Task: estimate the r2SCAN+rVV10 result for polar orthorhombic (Pca21) Hf0.5Zr0.5O2 with Ga on 6.25% of the cation sites and compensating vacancies on 1.56% of the O sites ((001) film at 0% biaxial strain, one quasi-random Hf15Zr15Ga2O63 cell, single domain, axis 1 the long one and 3 along the polarization as counted from fluorite) (remark: not checked against measurements).
Answer: piezoelectric constant d33,f of a clamped film (along its normal) -3.11 pm/V

Q: What does r2SCAN give for Sr-doped polar orthorhombic HfO₂ (Pca2₁) with Sr on 3.12% of cation sites and charge-compensating vacancies on 1.56% of O sites (ε_biax = 0%, (001) film, one Hf₃₁SrO₆₃ SQS, monodomain, axes: 1 long, 3 along P (P = 0 in fluorite)) (remark: not checked against measurements)?
A: The piezoelectric constant d33,f of a clamped film (along its normal) is -3.25 pm/V.

Q: What does LDA give for wurtzite ZnO ((0001) film at +1% biaxial strain, single domain) (remark: not checked against measurements; may be wrong, to judge by measurements)?
A: The piezoelectric constant d33,f of a clamped film (along its normal) is 6.64 pm/V.

Q: What does r2SCAN give for wurtzite-type AlN with gadolinium substituted on 8.33% of the cation sites ((0001) film, +2% biaxial strain, one Al₄₄Gd₄N₄₈ SQS, single-domain) (remark: the same calculation in r2SCAN+rVV10 missed its lab check)?
A: The piezoelectric constant d33,f of a clamped film (along its normal) is 6.79 pm/V.

Task: estimate the r2SCAN result for Al-doped polar orthorhombic Hf₀.₇₅Zr₀.₂₅O₂ (Pca2₁) with Al on 12.5% of cation sites and charge-compensating vacancies on 3.12% of O sites (no applied stress, random alloy modelled by one Hf₂₁Zr₇Al₄O₆₂ SQS, single-domain, axis convention: 1 the longest axis, 3 parallel to P on the fluorite-referenced branch) (remark: not checked against measurements).
Answer: piezoelectric constant d33,f of a clamped film (along c) -8.01 pm/V

Task: estimate the LDA result for HfO₂ in the polar orthorhombic Pca2_1 phase ((011) thin film under +3% epitaxial strain, equal biaxial, single-domain, Cartesian 1 along the longest lattice vector, 3 along +P with fluorite as the zero of polarization) (remark: not checked against measurements).
Answer: piezoelectric constant d33,f of a clamped film (along its normal) -2.76 pm/V